Computed values

formula  space group  functional  photon energy at which the direct absorption coefficient reaches 1 μm⁻¹ [eV]  calculated absorption onset relative to the band gap [eV]  photon energy at which the direct absorption coefficient reaches 10 μm⁻¹ [eV]  optical absorption coefficient for vertical transitions at a wavelength of 589 nm [per μm]  limiting efficiency of a 0.5-micrometre-thick solar cell based on the direct absorption spectrum [%]
Rb2MgBe2Se4  C2/m  r²SCAN shifted to the HSE06 gap  3.74  0.22  4.65  0.00  0.5